DFT results

Calculations on SrAg2S2 in P-3m1 with PBEsol yield an elastic Debye temperature θD of 258.9 K.

With PBEsol, we obtain for In₃GaAl₃As₇ in R3m an elastic Debye temperature θD of 297.2 K.

Calculations on K2ThSnS4 in P2/m with PET-MAD-S 1.6+D3(BJ) (machine-learned potential) yield an elastic Debye temperature θD of 276.3 K.

With PBEsol, we obtain for InGaPoSe₂ in Cc an elastic Debye temperature θD of 147.1 K.

Calculations on LaAgCdP2 in P3m1 with PBEsol yield an elastic Debye temperature θD of 292.8 K.

With r2SCAN, we obtain for Ti₂ZnGa₅ in Cmmm an elastic Debye temperature θD of 449.3 K.

With HSE06, we obtain for Rh₂CdIn in P4/mmm an elastic Debye temperature θD of 335.4 K.

With PBEsol, we obtain for ordered Ti₀.₅Zr₀.₅O₂ in Pmc2₁ an elastic Debye temperature θD of 336.0 K.

Calculations on La2YAlO6 in R-3 with PBEsol yield an elastic Debye temperature θD of 403.2 K.

With PBEsol, we obtain for YAgCuIn in F4̄3m an elastic Debye temperature θD of 248.7 K.

Calculations on Li₂GaBTe₄ in I4̄ with PBEsol yield an elastic Debye temperature θD of 197.9 K.

Calculations on GaAlNAs in Pmn2₁ with PET-OMAD-S (machine-learned potential) yield an elastic Debye temperature θD of 448.7 K.

With MACE-MPA-0 (machine-learned potential), we obtain for GaAlNP in Pmn21 an elastic Debye temperature θD of 449.1 K.

With HSE06, we obtain for GaB₃As₃Bi in P3m1 an elastic Debye temperature θD of 456.4 K.

With PBEsol, we obtain for Sr₂CaSbBr₂Cl in P4/mmm an elastic Debye temperature θD of 229.8 K.

With SG4, we obtain for LaRhH6 in R-3m an elastic Debye temperature θD of 464.3 K.